Calculated properties

formula & space group & functional & result \\
\hline
yttrium metaborate (YB3O6) & I-42d, #122 & r²SCAN+rVV10 & shear modulus μ 70 GPa; E-modulus 185 GPa \\
iron chromium telluride (FeCrTe5) & Pmm2, #25 & r²SCAN+rVV10 & crystallographic density Dx 6.65 g/cc; energy relative to competing phases 66 meV per atom; cohesive energy of the solid 3.17 eV/atom \\
calcium zirconium oxide (Ca2ZrO4) & P2_1/c, #14 & DFT (r2SCAN) & crystallographic density Dx 3.96 g/cc; energy relative to competing phases 49 meV per atom; cohesive energy of the solid 6.48 eV/atom \\
zinc molybdenum oxide (ZnMo2O5) & Cc, #9 & DFT (r2SCAN) & crystallographic density Dx 6.31 g/cc; energy relative to competing phases 127 meV per atom; cohesive energy of the solid 5.26 eV/atom \\
Sr2MgHgSn2 & P3m1 & r²SCAN+rVV10 & B0 40 GPa \\
cadmium gallium molybdenum oxide (CdGaMoO4) & R3m, #160 & r²SCAN+U & calculated minimum direct energy gap 0.69 eV \\
B5O3N3 & Cc, #9 & DFT (r2SCAN) & formation energy -1.88 eV/atom \\
calcium titanium oxide (Ca4TiO5) & C2/m, #12 & DFT (r2SCAN) & V/N 13.9 A^3/atom \\
ruthenium trioxide (RuO3) & P2_1/c, #14 & r²SCAN+rVV10 & formation energy -0.82 eV/atom \\
Sr3ScInSb4 & P212121 & DFT (r2SCAN) & V/N 34.4 A^3/atom \\
ScFe2Ge & P63/mmc & DFT-PBEsol & shear modulus μ 53 GPa; E-modulus 135 GPa \\
copper zinc iodide (Cu2ZnI4) & I-42m, #121 & DFT (r2SCAN) & net magnetization 0.00 μB per atom \\